{"formula": "MgZrFe4", "sg": "No. 216", "xc": "r²SCAN", "net magnetic moment μ [μB/atom]": 1.33}
{"formula": "Ca2Ir3CuGe4", "sg": "No. 115", "xc": "r²SCAN", "mean Bader charge on calcium atoms [e]": 1.44, "mean Bader charge on iridium atoms [e]": -1.24, "mean Bader charge on copper atoms [e]": 0.00, "mean Bader charge on germanium atoms [e]": 0.21}
{"formula": "Sr2GaSnAs", "sg": "No. 11", "xc": "r²SCAN+rVV10", "arsenic electric field gradient (V_zz) [×10²¹ V/m²]": 11.6, "(V_xx − V_yy)/V_zz at the As site": 0.99, "magnitude of the As quadrupole coupling constant [MHz]": 87.4, "highest As NQR frequency [MHz]": 50.3}
{"formula": "Cu2MnI4", "sg": "No. 111", "xc": "r²SCAN+U+rVV10", "absolute value of the spin moment μ_S at the Mn site (SOC included) [Bohr magnetons]": 4.50}
{"formula": "LaHf5", "sg": "No. 189", "xc": "r²SCAN", "enthalpy of formation [eV per atom]": 0.16}
{"formula": "CsCl-type PrHg", "xc": "r²SCAN", "interband part of Im ε(ω) at a photon energy of 0.5 eV": 26, "interband part of Im ε(ω) at a photon energy of 0.75 eV": 31, "interband part of Im ε(ω) at a photon energy of 1 eV": 38, "interband part of Im ε(ω) at a photon energy of 1.25 eV": 30, "interband part of Im ε(ω) at a photon energy of 1.5 eV": 21, "interband part of Im ε(ω) at a photon energy of 2 eV": 17}
{"formula": "CsAs3O8", "sg": "No. 15", "xc": "r²SCAN", "stiffness coefficient c11 [GPa]": 85.0, "stiffness coefficient c12 [GPa]": 61.0, "stiffness coefficient c13 [GPa]": 53.3, "stiffness coefficient c22 [GPa]": 112, "stiffness coefficient c23 [GPa]": 47.6, "stiffness coefficient c33 [GPa]": 98.0}
{"formula": "Nb4VMo3", "sg": "No. 47", "xc": "r²SCAN", "enthalpy of formation [eV per atom]": -0.09}
{"formula": "Ag7Se3F", "sg": "No. 8", "xc": "HSE06", "computed electronic band gap [eV]": 0.00}
{"formula": "SrTh(PO4)2", "sg": "C2", "xc": "r²SCAN", "2p-projected electron count per O site in the occupied bands": 5.0, "mean energy of the filled oxygen 2p states measured from the valence band edge [eV]": -2.45}
{"formula": "Sc2CuAl3", "sg": "No. 166", "xc": "r²SCAN", "scandium electric field gradient (V_zz) [×10²¹ V/m²]": 0.47, "(V_xx − V_yy)/V_zz at the Sc site": 0.00, "magnitude of the Sc quadrupole coupling constant [MHz]": 2.50, "highest Sc NQR frequency [MHz]": 0.536, "copper electric field gradient (V_zz) [×10²¹ V/m²]": 1.54, "(V_xx − V_yy)/V_zz at the Cu site": 0.00}
{"formula": "K3UGe2O8", "sg": "No. 164", "xc": "r²SCAN+U", "Bader volume averaged over K sites [Å3]": 19.2, "Bader volume averaged over U sites [Å3]": 15.1, "Bader volume averaged over Ge sites [Å3]": 8.4, "Bader volume averaged over O sites [Å3]": 16.9}
{"formula": "BaPdAuIn2", "sg": "No. 129", "xc": "r²SCAN", "volumetric mass density [g/cm^3]": 8.70}
{"formula": "Ba3CuAu3", "sg": "No. 44", "xc": "r²SCAN", "orbital-resolved DOS at E_F for Ba 5d (eV⁻¹ per Ba atom)": 0.88, "orbital-resolved DOS at E_F for Cu 3d (eV⁻¹ per Cu atom)": 0.062, "orbital-resolved DOS at E_F for Au 5d (eV⁻¹ per Au atom)": 0.044}
{"formula": "Na2HgSiS4", "sg": "No. 82", "xc": "r²SCAN+rVV10 shifted to the HSE06 gap", "refractive index perpendicular to the c axis at 589 nm": 2.27, "RI at 589 nm (along c)": 2.23}
{"formula": "ScFeCo2C", "sg": "No. 123", "xc": "r²SCAN", "stiffness coefficient c11 [GPa]": 334, "stiffness coefficient c12 [GPa]": 93.4, "stiffness coefficient c13 [GPa]": 69.9, "stiffness coefficient c33 [GPa]": 364, "stiffness coefficient c44 [GPa]": 69.6, "stiffness coefficient c66 [GPa]": 76.0}
{"formula": "Ca2PbCoCl8", "sg": "No. 10", "xc": "HSE06", "computed smallest valence-to-conduction band separation at the same k-point [eV]": 3.87, "computed band gap including spin-orbit coupling [eV]": 3.83}
{"formula": "CaPt2As2", "sg": "No. 129", "xc": "r²SCAN", "free-carrier plasma frequency [eV]": 4.09, "square root of the mean-square Fermi velocity [×10⁵ m/s]": 4.92, "electrical resistivity times electron MFP [×10⁻¹⁶ Ω m²]": 17.2, "lowest free-carrier plasma energy [eV]": 2.98, "largest intraband plasma frequency [eV]": 4.55, "figure of merit ρλ along the optimal transport axis [×10⁻¹⁶ Ω m²]": 13.9}
{"formula": "Rh4ZnAl3", "sg": "Pmmm", "xc": "r²SCAN", "stiffness coefficient c44 [GPa]": 99.9, "stiffness coefficient c55 [GPa]": 120, "stiffness coefficient c66 [GPa]": 120}
{"formula": "TlTaSi3O9", "sg": "No. 188", "xc": "r²SCAN", "electron density-of-states effective mass [m₀]": 10, "300 K effective density of conduction-band states N_C [cm⁻³]": 8.1e+20, "energy offset of the second conduction band from the first [eV]": 0.00, "valence-band hole effective mass [m₀]": 3.5, "effective hole mass for density of states calculations [m₀]": 5.5, "effective density of states at the valence band edge at 300 K [cm⁻³]": 3.2e+20}
{"formula": "Sr4Au5Ge2", "sg": "No. 10", "xc": "r²SCAN", "computed electronic band gap [eV]": 0.00}
{"formula": "Co2O3", "sg": "R-3c", "lab value": "Co2O3 (phase not stated): density 5.18 g/cm³ (given as specific gravity)", "xc": "r²SCAN+U", "E above hull [meV/atom]": 44, "volumetric mass density [g/cm^3]": 6.49}
{"formula": "CaZn2GaAl", "sg": "No. 44", "xc": "r²SCAN", "real part of the relative permittivity at 633 nm": 5.3, "dielectric loss factor ε″ at 633 nm wavelength": 22}
{"formula": "C9H15NO", "sg": "No. 4", "xc": "r²SCAN+rVV10", "Bader volume averaged over C sites [Å3]": 7.7, "Bader volume averaged over H sites [Å3]": 6.6, "Bader volume averaged over O sites [Å3]": 18.9, "Bader volume averaged over N sites [Å3]": 13.4}